First-principles data

crystal	space group	system	theory	remark	result	measured
orthorhombic Ni4TiHf2Ge4	Immm, orthorhombic	neutral Ge vacancy (9-fold site), 33-atom cell, from the pure elements	PBEsol	-	formation energy E_f 2.63 eV	-
tetragonal Ga2ZnPt2(1 0 0) surface	P4/mbm, tetragonal	3.5 Å film	vdW-DF-C09	-	computed bandgap 0.00 eV	-
tetragonal ordered Mg0.4Zn0.6S(1 0 0) surface	I-4m2, tetragonal	7.7 Å film	HISS	doubtful: it includes the strain energy of another functional's geometry	γ_surf 0.56 J/m²	-
trigonal potassium chromium disulfide (KCrS2)	P-3m1, trigonal	(10-10) facet, 12.4 Å film	PBEsol	-	magnetic moment 0.75 μB/atom	-
tetragonal Al4Ti2Y(1 0 0) surface	I4/mmm, tetragonal	6.8 Å film	HISS	-	E_vac − EF 4.49 eV	-
monoclinic potassium dichloroiodate(I) (KICl2)	C2/c, monoclinic	neutral I vacancy, 32-atom cell, from the pure elements	WC	doubtful: it includes the strain energy of another functional's geometry	formation energy E_f 1.71 eV	-
monoclinic RhNb	P21/m, monoclinic	-	r2SCAN	-	computed bandgap 0.00 eV	RhNb (L1_0, P4/mmm): band gap = 0 eV (a metal, no gap)
Al7P3As3Sb	Imm2	neutral Sb-on-As antisite (site 1 of 3), 28-atom cell	r2SCAN	-	average displacement of first-nearest-neighbor atoms away from the defect site 0.130 angstrom; maximum atomic displacement in the host lattice 0.137 angstrom	-